Simulation summary

At the DFT (r2SCAN) level, a LiInNb3Cl9(001) slab in P-1 (top layer Cl, then In and Cl, from the bulk band edges) shows a VBM depth below vacuum of 4.88 eV. At the DFT (r2SCAN) level, a cubic Laves phase GdAl2(110) slab (top layer Al, then GdAl) shows a work function φ of 4.35 eV. At the r2SCAN with HSE06 band edges level, a Mg_Ga center in GaPSeS3 in P1 (remark: further charges may be stable) shows an E_ZPL (electron capture, initial charge 0) of 2.40 eV, a dFC (electron capture, initial charge state 0) of 0.44 eV, an average phonon energy for electron capture in charge state 0 of 42 meV, a S (Huang–Rhys, lower bound) for e⁻ capture at q = 0 of 10.5, a classical nonradiative multiphonon (NMP) barrier for electron capture in charge state 0 of 2.21 eV and a PL band maximum ħω_max for radiative capture of a CBM electron in charge state 0 of 1.96 eV. According to r2SCAN+rVV10 with HSE06 band edges, a H_i center in ZnIn2TeSe3 in P1 has an E(-1/+1) - E_VBM of 1.30 eV and an E_CBM - E(-1/+1) of 0.36 eV.